Computed values

compound & system & functional & remark & result \\
\hline
tetragonal STO & copper substituting for titanium (CuTi), charge -2, spin 1/2, about C1 symmetry, nucleus: Cu with 6 O at 1.98 to 2.11 Å, part of the defect and with the most spin & HSE06 & not checked against measurements; some of the distortion may be the host's own & quadrupole coupling eQVzz/h of ⁶³Cu -144 MHz; field-gradient asymmetry η 0.45 \\
rutile (titania) & copper substituting for titanium (CuTi), charge 0, spin 3/2, about C1 symmetry, nucleus: Cu with 6 O at 1.96 to 1.99 Å, part of the defect and with the most spin & HSE06 & not checked against measurements; a lower, rearranged state exists & quadrupole coupling eQVzz/h of ⁶³Cu -13.2 MHz; field-gradient asymmetry η 0.47 \\
gallium(III) nitride & copper substituting for gallium (CuGa), charge +1, spin 3/2, about C3v symmetry, nucleus: Cu with 4 N at 1.96 Å, part of the defect and with the most spin & DD-PBE0 on HSE06 geometries & not checked against measurements & quadrupole coupling eQVzz/h of ⁶³Cu -4.27 MHz \\
low quartz (silicon dioxide) & complex formed by copper in an interstitial position and boron substituting for silicon (Cu$_{\mathrm{i}}$–B$_{\mathrm{Si}}$), charge -1, spin 1/2, about C2 symmetry, nucleus: Cu with 2 O at 2.07 Å and 1 Si at 2.34 Å, part of the defect and with the most spin & HSE06 & not checked against measurements; this charge is never the stable one & quadrupole coupling eQVzz/h of ⁶³Cu -31.0 MHz; field-gradient asymmetry η 0.86 \\
cubic diamond (carbon) & substitutional copper (CuC), charge +1, spin 1, about C3v symmetry, nucleus: Cu with 7 C at 1.79 to 2.48 Å, part of the defect and with the most spin & r²SCAN on HSE06 geometries & not checked against measurements & quadrupole coupling eQVzz/h of ⁶³Cu -83.9 MHz \\